Calculated properties

Within hybrid DFT (HSE06), Sc<sub>6</sub>PAs<sub>5</sub> (C2/m, no. 12) (remark: doubtful: it includes the strain energy of another functional's geometry) is found to have a formation energy of -1.62 eV/atom. Ti<sub>4</sub>ZnGe<sub>7</sub> (I-4m2, no. 119) was studied in DFT (PBEsol), where its formation energy equals -0.51 eV/atom.